First-principles data

| compound | symmetry | system | functional | remark | result |
|---|---|---|---|---|---|
| the reaction Ta(CH3)3Cl2* → Ta(CH2)(CH3)2Cl2* + H* on Al-terminated Al3Ta(110) precovered with 5.0 C2H5 per nm² | - | 1.4 nm² cell | harmonic transition-state theory on RPBE//rev-vdW-DF2 | the layer rearranges into a higher form than its reference, and a lower one may exist; a lower path may have been missed; may be too fast, as any rise to the separated fragments isn't counted | log10 of the reaction probability per collision from the gas (300 °C, if the layer doesn't block it) -37.4 |
| Ag | - | Nb–vacancy pair, at the energy minimum of the migration path | r2SCAN meta-GGA | a rival form or path lies close; the same calculation in PBEsol missed its lab check | isotropic principal value of the elastic dipole (positive if it expands the crystal) -1.9 eV |
| reaction O2* → 2 O* on Rh(111) precovered with 2.5 Me-amd per nm² | - | 1.57 nm² cell, Me-amd: N,N'-dimethylacetamidinate | RPBE//rev-vdW-DF2 | not checked against measurements | reaction energy (each species adsorbed separately) -2.40 eV |
| homogeneous gas reaction YCl3 + SiCl3 → YCl2 + SiCl4 (abstraction route) | - | - | CCSD(T)//ωB97X-D3(BJ) | the same calculation in ωB97M-V missed its lab check on transition metals' reaction enthalpies | reaction enthalpy at 298 K 58.3 kJ/mol |
| bixbyite Y2O3 | - | Ge on the Y site neighboring the O self-interstitial, charge +1, C1 symmetry, local vibrational mode: the only one found about its light atoms, mainly a stretch of O-O | RPBE at r²SCAN's lattice | its lab check passed, but had no case like this | harmonic wavenumber 851 cm-1 |
| H-WTe2 (one layer) over a polar α-In2Se3-prototype Ga2S3 monolayer | - | 1×1 on 1×1 cells, the polar layer strained to fit, the polar layer's dipole towards H-WTe2, which lies on its fourfold side | HSE06 on r²SCAN+rVV10 geometries | not checked against measurements | valence band offset (H-WTe2's edge minus the polar layer's) 0.718 eV; valence band edge of H-WTe2 relative to the vacuum below the polar layer -6.688 eV; conduction band offset (H-WTe2's edge minus the polar layer's) -0.446 eV; conduction band edge of H-WTe2 relative to the vacuum below the polar layer -5.209 eV |
| (111) CaTiO3/CaHfO3 perovskite SL | - | alternating 3 and 1 cation layers, zero-stress cell, space group P21/c, pseudocubic axes a ≤ b ≤ c, single domain, 0 K, constant strain | DFT (PBEsol) | the same calculation in r2SCAN+rVV10 missed its lab check; r2SCAN+rVV10 overestimates undoped CaTiO3's permittivity | permittivity between fields of ±1 MV/cm (normal to the layers) 103; polarization induced by 1 MV/cm (normal to the layers) 9.01 μC/cm²; energy density stored at 1 MV/cm (normal to the layers) 4.40 J/cm³ |
| am-Ga2O3 | - | Ga atom (with a share of the trapped electrons; neighbours O at 1.88, 1.89 and 1.95 Å; nearest metal Ga at 2.41 Å; 2.83 Å from the defect) at interstitial H (charge -1; as a hydroxyl; nearest metals Ga at 2.4 Å, Ga at 2.6 Å, Ga at 2.8 Å, Ga at 2.8 Å and Ga at 2.9 Å) | LAK on r²SCAN geometries | such values missed their lab check; a learned potential made the glass; metals trap two of the electrons | quadrupole coupling C_Q of ⁷¹Ga 22.9 MHz; field-gradient asymmetry η 0.84 |
| (0001) face of wurtzite-structure ZnO after hydroxylation, carrying 5.6 OH bridges per nm² | - | surface Zn atom (bonded to 4 O; 1.3 Å below the adsorbate-free surface's top heavy atom; one of 2 alike) beside intact adsorbed SiH2Cl2, areal coverage of 0.92 per square nanometer | r²SCAN ΔSCF on r²SCAN+rVV10 geometries | its lab check passed, but had no case like this; the slab has an unscreened polarization field; the slab's own field lowers the top's lines by roughly 0.2 eV against the substrate's; its calibration, in a metal, may not carry over; at best metastable, as a reacted form is lower; a bond of the surface opens | core-level Zn 2p3/2 binding energy (from the vacuum level of the adsorbate-free surface, calibrated to one measured line) 1024.44 eV |
| the reaction CNH2* → NH2* + C* on Al/Cu-terminated θ-CuAl2(101) | - | - | harmonic transition-state theory on rev-vdW-DF2 | this method missed its lab check on barriers | log10 of the forward rate constant in s⁻¹ (200 °C) 6.1; log10 of the forward rate constant in s⁻¹ (300 °C) 7.5; log10 of the forward rate constant in s⁻¹ (400 °C) 8.5 |
| a-In-Ga-O (cation ratio In:Ga = 1:5) | - | O atom (neighbours Ga at 1.91 Å (which has 5 O), Ga at 1.93 Å (5 O), Ga at 1.94 Å (5 O)), non-defective cell, melt-quench realization 8, spectrum broadened by 1 eV, photon energies calibrated using the experimental ZnO peak | LAK with a full core hole on r²SCAN geometries | such values missed their lab check; a learned potential made the glass | onset of the O K-edge absorption (where the cross-section reaches 0.25 Mb) 532.11 eV; centroid of the O K-edge absorption (over 528 to 548 eV) 539.35 eV; peak energy of the O K-edge absorption (1st of 5 peaks) 533.9 eV; peak energy of the O K-edge absorption (2nd of 5 peaks) 537.2 eV; peak energy of the O K-edge absorption (3rd of 5 peaks) 541.2 eV; peak energy of the O K-edge absorption (4th of 5 peaks) 545.1 eV |
| monoclinic HfO2 | - | Ta at an interstitial site, energetically preferred configuration in each charge state | HSE06 hybrid DFT | not checked against measurements | transition level above valence band (0/-1) 5.01 eV; pressure coefficient of the transition level's height above the valence band (0/-1) 8 meV/GPa; pressure coefficient of the transition level's depth below the conduction band (0/-1) -8 meV/GPa |
| diamond cubic Si | Fd-3m | As on Si's site next to S on Si's site, charge 0, spin 1/2, about Cs symmetry, nucleus: Si with 4 Si at 2.35 to 2.37 Å, 3.75 Å from the atom with the most spin, mean of 2 alike | DD-PBE0 on HSE06 geometries | the cell is far too small for this state; the isotropic part lacks core polarization | isotropic ²⁹Si hyperfine coupling a -17.3 MHz; axial ²⁹Si hyperfine coupling b (A∥ = a + 2b) -0.82 MHz |
| Ni substituting for Ti at the coincidence interface of C54 TiSi2(001) with two sheets of graphene | - | one solute atom per 0.59 nm², matched at 1:4 surface cells, rotated by 0.1°, graphene strained by -2.8% and -3.4%, with a the shortest axis and c the longest | r²SCAN+rVV10 | not checked against measurements; an idealized interface, with no sites tried inside the graphene; the fracture surfaces are metastable | free-surface segregation energy from a substitutional site in bulk TiSi2 (negative if bound) (solute on the TiSi2 fracture surface) -2.18 eV |
| ScAl7N8 | Cm | interstitial K, an ordered alloy, in the growth that favours it most, with chemical potentials relative to the elements of 0 eV for K | r²SCAN with HSE06 band edges | a lower state may be missing; not converged with the cell's size; not checked against measurements | formation energy with Fermi level at valence band top (charge +1) 4.65 eV; formation energy with Fermi level in mid gap 7.33 eV |
| elementary step CH3CH2CH3* → CH3CHCH3* + H* at the Si/Ti-terminated (0001) surface of Ti5Si3 | - | - | harmonic transition-state theory on RPBE//rev-vdW-DF2 | the program warned about an electronic state | log10 of the backward rate constant in s⁻¹ (300 °C, per site at unit coverages) -3.5; log10 of the reaction probability per collision from the gas (300 °C) -12.0 |
| intermediate of the gas-phase ligand exchange TaCp(CO)4 + AlH3 → TaH(CO)4 + AlH2Cp | - | singlet state, old and new bonds both present | ωB97X-D3(BJ) | - | Ta-C distance (bond that the reaction breaks) 2.48 Å; Ta-C Mayer bond order (bond that the reaction breaks) 0.98; Al-H distance (bond that the reaction breaks) 1.64 Å; Al-H Mayer bond order (bond that the reaction breaks) 0.50; Ta-H distance (bond that the reaction forms) 1.92 Å; Ta-H Mayer bond order (bond that the reaction forms) 0.41 |
| monoclinic ZrO2 | P21/c | Nb on the Zr site neighboring a vacant O site, charge 0, spin 1/2, on the O site with 4 Zr at a mean 2.21 Å, about C1 symmetry, nucleus: O with 1 Nb at 2.04 Å and 2 Zr at 2.07 to 2.14 Å, 2.04 Å from the atom with the most spin | r²SCAN on HSE06 geometries | the sign means little, as η is near 1 | quadrupole coupling eQVzz/h of ¹⁷O -1.38 MHz |
| LiF(100) facet | - | ligand transfer F* + SiHCl3 → Cl* + SiHFCl2, which hands Cl to a top Li atom (originally bonded to 5 F), 1.18 nm² slab cell | transition-state theory on ωB97M-V//r²SCAN+rVV10 | r2SCAN+rVV10 missed its lab check on barriers; the saddle may be that of another motion | log10 of the rate of crossing the barrier in s⁻¹ (from the gas at 1 Torr, per free site, 150 °C) -5.4; log10 of the rate of crossing the barrier in s⁻¹ (from the gas at 1 Torr, per free site, 250 °C) -4.2; log10 of the rate of crossing the barrier in s⁻¹ (from the gas at 1 Torr, per free site, 350 °C) -3.3; log10 of the rate constant of crossing the barrier in s⁻¹ (from the adsorbed state, 150 °C) 2.0; log10 of the rate constant of crossing the barrier in s⁻¹ (from the adsorbed state, 250 °C) 3.9; log10 of the rate constant of crossing the barrier in s⁻¹ (from the adsorbed state, 350 °C) 5.2 |
| homogeneous gas-phase protolytic reaction between AlCl2F and HF producing AlClF2 and HCl | - | - | CCSD(T)//ωB97X-D3(BJ) | - | reaction enthalpy at 298 K -26.7 kJ/mol |
| hydroxyl-terminated α-Al2O3(0001), 15.3 bridging OH per nm² | - | reaction O-H* + SiH(NMe2)3 → O-SiH(NMe2)2* + HNMe2 (first ligand exchange), in-plane supercell area 1.37 nm² | HSE06-D3(BJ)//r²SCAN+rVV10 | not checked against measurements | reaction energy (from the separated reactants to the separated products, at the best site found) -1.16 eV |
| In2S3 bilayer (α-In2Se3 type) with the upper layer fourfold side up on the lower layer fourfold side down, sliding from AbBcA BaCcB to AbBcA CbAaC | - | under +4% biaxial strain, stacking listed bottom to top, anions in uppercase | rev-vdW-DF2 | the same calculation in r2SCAN+rVV10 missed its lab check | width of a shear domain wall (Frenkel-Kontorova model) 2.72 nm |
| bixbyite Dy2O3 | - | Br on the O site | HSE06 hybrid DFT | a lower state may be missing; a charge may not be stable; the host's gap may be too narrow; this method missed its lab check; 4f levels left out | transition level above valence band (0/-1) 5.40 eV; transition level below conduction band (0/-1) 0.06 eV |
| adsorbate-free (111) surface of CoSi2 with Si/Co/Si as its top three atomic layers | - | surface Co atom (bonded to H and 7 Si, and to C of the adsorbate; 0.4 Å below the adsorbate-free surface's top heavy atom) beside reacted InMe3 (split into CH3In (on Co and Si), CH3 (on Co and Si) and CH3 (on Si)), areal coverage of 0.91 per square nanometer | r²SCAN ΔSCF on r²SCAN+rVV10 geometries | its lab check passed, but had no case like this; other products may be lower | core-level Co 2p3/2 binding-energy shift (relative to the substrate's own line) -0.15 eV; initial-state part of the Co 2p3/2 shift (relative to the substrate's own line) 0.01 eV; final-state (screening) part of the Co 2p3/2 shift (relative to the substrate's own line) -0.16 eV |
| amorphous In-Ga-Zn oxide (In:Ga:Zn = 1:2:1) | - | Ga atom (with a share of the trapped electrons; neighbours O at 1.91, 1.92 and 1.93 Å; nearest metal Ga at 2.57 Å; 1.44 Å from the defect) at an O vacancy (charge 0; the missing O was bonded to 1 In and 2 Ga; nearest metals Ga at 1.4 Å, Ga at 1.5 Å, In at 3.3 Å, In at 3.4 Å and Ga at 3.5 Å) | LAK on r²SCAN geometries | such values missed their lab check; a learned potential made the glass; includes a lasting rearrangement of the glass | quadrupole coupling C_Q of ⁷¹Ga 25.6 MHz; field-gradient asymmetry η 0.83 |
| H-Ge(100) surface (2×1, 1 H on each dimer atom) | - | etch step (*Ge)2(*GeH)GeH + H2O(g) → (*Ge)2GeH(OH) + *GeH2 (H2O breaking the Ge-Ge dimer bond), A_cell = 1.28 nm² | transition-state theory on r²SCAN+rVV10 | this method missed its lab check on barriers | log10 of the rate constant of crossing the barrier in s⁻¹ (from the adsorbed state, 25 °C) -11.2; log10 of the rate constant of crossing the barrier in s⁻¹ (from the adsorbed state, 250 °C) -1.4 |
| CCCHCC* → CCHCC* + C* on Al/Ru-terminated RuAl(110) | - | - | harmonic transition-state theory on r²SCAN+rVV10//rev-vdW-DF2 | the same calculation in rev-vdW-DF2 missed its lab check on barriers; the slab's lower magnetic state isn't used | log10 of the forward rate constant in s⁻¹ (200 °C) -4.5; log10 of the forward rate constant in s⁻¹ (300 °C) -1.4; log10 of the forward rate constant in s⁻¹ (400 °C) 0.8; log10 of the backward rate constant in s⁻¹ (300 °C, per site at unit coverages) -5.2 |
| WF6 on AlN(10-10) with every surface Al bonded to one F and every surface N bonded to one H | - | molecularly adsorbed at 1.08 per nm² | r²SCAN+rVV10 | - | shortest nonbonded distance from adsorbate W to surface H 3.29 Å; largest change in W-F bond length on adsorption 0.020 Å |
| amorphous In-Ga-Zn oxide (In:Ga:Zn = 3:2:1) | - | H atom (of a hydroxyl; nearest O at 1.027 and 1.48 Å; its O has Ga at 1.86 Å (which has 4 O), In at 2.21 Å (6 O)) at interstitial H (charge -1; as a hydroxyl; nearest metals Ga at 2.3 Å, Zn at 2.6 Å, In at 2.7 Å, Ga at 2.7 Å and Ga at 3.0 Å) | r2SCAN meta-GGA | such values missed their lab check, which had only other elements; a learned potential made the glass; it may ionize in a larger cell; metals trap two of the electrons, and in HSE06 such forms are almost never as stable as charge +1 | quadrupole coupling C_Q of ²H 0.139 MHz; field-gradient asymmetry η 0.10 |
| first transition state in the aqueous oxidation of the Si-As bond of SiF3-AsH2 (a cluster model of arsenic-doped silicon) by peracetic acid | - | 3 further explicit waters, etchant at 1 mol/L, multistep oxidation; at this point: Si-O forms and H transfer | ωB97M-V/SMD//B3LYP-D4 | - | Si-As Wiberg bond order (bond to the leaving group) 0.96; intrinsic atomic orbital charge on the central Si 1.70 e; intrinsic atomic orbital charge on the leaving As -0.07 e; Si-O Wiberg bond order (forming bond) 0.29 |
| homogeneous gas-phase protolytic reaction between BBr(OCH3)2 and CH3OH producing B(OCH3)3 and HBr | - | - | PW6B95-D3(BJ)//ωB97X-D3(BJ) | the same calculation in ωB97M-V missed its lab check on activation energies | activation enthalpy at 298 K (from separated reactants, singlet path) 6.1 kJ/mol |
| Ag in place of Cu at a Σ5 symmetric tilt grain boundary in FCC Cu (boundary plane (210), tilt axis [001]) | - | one Ag atom per 0.14 nm² of GB area, tension normal to the GB at 0 K, lateral lattice parameters fixed, 30-site bicrystal, minimum width 3.6 Å, GB spacing 12 Å | DFT (PBEsol) | not checked against measurements; usually a few % past an instability | ideal tensile strength (the highest normal stress) 17.6 GPa |